{"formula": "the gas-phase reaction BMe2(CF3) → BMe2 + CF3", "xc": "a collision-limit estimate on PBE0-D3(BJ)", "remark": "not checked against measurements", "log10 of the upper limit to the high-pressure-limit rate constant (s⁻¹) at 200 °C": -26.8, "log10 of the upper limit to the high-pressure-limit rate constant (s⁻¹) at 300 °C": -18.7, "log10 of the upper limit to the high-pressure-limit rate constant (s⁻¹) at 400 °C": -13.0}
{"formula": "gas-phase reaction LaCp2(iPr) → LaCp2 + iPr", "xc": "a collision-limit estimate on ωB97M-V//PBE0-D3(BJ)", "remark": "not checked against measurements", "log10 of the upper limit to the high-pressure-limit rate constant (s⁻¹) at 200 °C": -6.3, "log10 of the upper limit to the high-pressure-limit rate constant (s⁻¹) at 300 °C": -1.5, "log10 of the upper limit to the high-pressure-limit rate constant (s⁻¹) at 400 °C": 1.8}
{"formula": "gas-phase reaction TaCl4(acac) → TaCl3(acac) + Cl", "case": "acac: acetylacetonato", "xc": "a collision-limit estimate on CCSD(T)//PBE0-D3(BJ)", "remark": "not checked against measurements; the program warned about an electronic state", "log10 of the upper limit to the high-pressure-limit rate constant (s⁻¹) at 200 °C": -22.6, "log10 of the upper limit to the high-pressure-limit rate constant (s⁻¹) at 300 °C": -15.6, "log10 of the upper limit to the high-pressure-limit rate constant (s⁻¹) at 400 °C": -10.7}
{"formula": "gas-phase reaction VCl2 → VCl + Cl", "xc": "a collision-limit estimate on CCSD(T)//PBE0-D3(BJ)", "remark": "not checked against measurements; the program warned about an electronic state; a large T1 diagnostic", "log10 of the upper limit to the high-pressure-limit rate constant (s⁻¹) at 200 °C": -36.0, "log10 of the upper limit to the high-pressure-limit rate constant (s⁻¹) at 300 °C": -26.8, "log10 of the upper limit to the high-pressure-limit rate constant (s⁻¹) at 400 °C": -20.3}
{"formula": "gas-phase reaction MnCp(CO)2(CNMe) → MnCp(CO)(CNMe) + CO", "case": "CNMe: methyl isocyanide", "xc": "a collision-limit estimate on ωB97M-V//PBE0-D3(BJ)", "remark": "not checked against measurements; unsure, as CCSD(T) disagrees", "log10 of the upper limit to the high-pressure-limit rate constant (s⁻¹) at 200 °C": 1.0}
{"formula": "the gas-phase reaction HfCpF3 → HfCpF2 + F", "xc": "a collision-limit estimate on PBE0-D3(BJ)", "remark": "not checked against measurements", "log10 of the upper limit to the high-pressure-limit rate constant (s⁻¹) at 200 °C": -52.4, "log10 of the upper limit to the high-pressure-limit rate constant (s⁻¹) at 300 °C": -40.3, "log10 of the upper limit to the high-pressure-limit rate constant (s⁻¹) at 400 °C": -31.8}
{"formula": "gas-phase reaction Co(Me-amd)2 → Co(Me-amd) + Me-amd", "case": "Me-amd: N,N'-dimethylacetamidinato", "xc": "a collision-limit estimate on PBE0-D3(BJ)", "remark": "not checked against measurements; a ground state's spin is unsure", "log10 of the upper limit to the high-pressure-limit rate constant (s⁻¹) at 200 °C": -23.4, "log10 of the upper limit to the high-pressure-limit rate constant (s⁻¹) at 300 °C": -15.8, "log10 of the upper limit to the high-pressure-limit rate constant (s⁻¹) at 400 °C": -10.4}
{"formula": "gas-phase reaction [In(NMe2)3]2 → 2 In(NMe2)3", "xc": "a collision-limit estimate on PBE0-D3(BJ)", "remark": "not checked against measurements", "log10 of the upper limit to the high-pressure-limit rate constant (s⁻¹) at 200 °C": -1.2, "log10 of the upper limit to the high-pressure-limit rate constant (s⁻¹) at 300 °C": 2.4, "log10 of the upper limit to the high-pressure-limit rate constant (s⁻¹) at 400 °C": 4.9}
{"formula": "the gas-phase reaction GaCl3(py) → GaCl3 + pyridine", "case": "py: pyridine", "xc": "a collision-limit estimate on ωB97M(2)//PBE0-D3(BJ)", "remark": "not checked against measurements", "log10 of the upper limit to the high-pressure-limit rate constant (s⁻¹) at 200 °C": 1.8}
{"formula": "gas-phase reaction MoCl5(PH3) → MoCl5 + PH3", "xc": "a collision-limit estimate on r²SCAN-D4//PBE0-D3(BJ)", "remark": "not checked against measurements; at the collision or kT/h limit", "log10 of the upper limit to the high-pressure-limit rate constant (s⁻¹) at 400 °C": 13.1}
{"formula": "gas-phase reaction Ru(iPr-amd)2(CO)2 → Ru(iPr-amd)(CO)2 + iPr-amd", "case": "iPr-amd: N,N'-diisopropylacetamidinato", "xc": "a collision-limit estimate on r²SCAN-D4//PBE0-D3(BJ)", "remark": "not checked against measurements", "log10 of the upper limit to the high-pressure-limit rate constant (s⁻¹) at 400 °C": -0.6}
{"formula": "gas-phase reaction Co(MeCp)(cod) → Co(MeCp) + cod", "case": "cod: 1,5-cyclooctadiene", "xc": "a collision-limit estimate on CCSD(T)//PBE0-D3(BJ)", "remark": "not checked against measurements; the program warned about an electronic state", "log10 of the upper limit to the high-pressure-limit rate constant (s⁻¹) at 200 °C": -15.7, "log10 of the upper limit to the high-pressure-limit rate constant (s⁻¹) at 300 °C": -9.2, "log10 of the upper limit to the high-pressure-limit rate constant (s⁻¹) at 400 °C": -4.7}